Calculated properties

crystal & symmetry & case & method & result \\
\hline
RuCo(101) surface & Pmma & Co-terminated, with Ru beneath & r²SCAN & Δz of surface Co (positive away from the slab center) -0.13 Å \\
cotunnite-type BaBrCl(101) surface & - & Br-terminated, with Ba beneath & r2SCAN+rVV10 & Δz of surface Br (positive away from the slab center) -0.01 Å \\
NbSiAs(001) surface & P4/nmm & As-terminated, with Nb beneath & r²SCAN & Δz of surface As (positive away from the slab center) 0.00 Å \\
GaAuBa$_4$(101) surface & P4/mmm & terminated by a half layer of AuGa, with 2 Ba beneath & r2SCAN+rVV10 & Δz of surface Au (positive away from the slab center) -0.60 Å; Δz of surface Ga (positive away from the slab center) -0.68 Å \\
VO$_2$(M1) & P2$_1$/c & (010) face, O-terminated, with V beneath & r²SCAN & Δz of surface O (positive away from the slab center) 0.07 Å \\
ErHCl(0001) surface & R-3m & Cl-terminated, with Er beneath & r2SCAN+rVV10 & Δz of surface Cl (positive away from the slab center) 0.01 Å \\
Pd$_3$YS$_4$(111) surface & Pm-3n & terminated by a half layer of Y, with Pd$_3$S$_4$ beneath & r²SCAN & Δz of surface Y (positive away from the slab center) -0.53 Å \\
Fe(BF4)F & C2/c & (110) surface, ending in F over BF & r2SCAN+U & Δz of surface F (positive away from the slab center) -0.10 Å \\
TaCuBaSe$_4$(102) surface & P2$_1$/m & terminated by Se (out of 3 Se), with Cu, Ta, Ba, Se, 2 Se (out of 3 Se) and 3 Se beneath & r2SCAN+rVV10 & Δz of surface Se (positive away from the slab center) 0.21 Å \\
Ag$_2$ZrSe$_2$O$_6$F$_2$(021) surface & Cmce & terminated by a half layer of Ag$_2$Se$_4$, with O beneath & r²SCAN & Δz of surface Ag (positive away from the slab center) -1.45 Å \\
Rb3MnH5 & I4/mcm & (100) surface, ending in Rb over 2 H & r²SCAN & Δz of surface Rb (positive away from the slab center) -0.10 Å \\
Sn$_3$Ga$_2$La$_3$(110) surface & Cmcm & Sn-terminated, with Sn and 2 La beneath & r²SCAN & Δz of surface Sn (positive away from the slab center) 0.13 Å \\
NiPdTe & Pnma & (001) surface, ending in Te over Pd & r²SCAN & Δz of surface Te (positive away from the slab center) -0.14 Å \\
C$_7$H$_6$AgF$_3$N$_4$O$_3$S(101) surface & P2$_1$ & H-terminated, with F (out of CNHF), CNH (out of CNHF) and 2 C beneath & r2SCAN+rVV10 & Δz of surface H (positive away from the slab center) -0.42 Å \\
NiTi$_2$P$_5$(001) surface & Pnma & P-terminated, with P and Ti beneath & r²SCAN & Δz of surface P (positive away from the slab center) -0.48 Å \\
Sb$_6$O$_{15}$S$_2$(100) surface & Ccc2 & O-terminated, with O, S, SbO, O, O, O, Sb, Sb and O beneath & r²SCAN & Δz of surface O (positive away from the slab center) -0.42 Å \\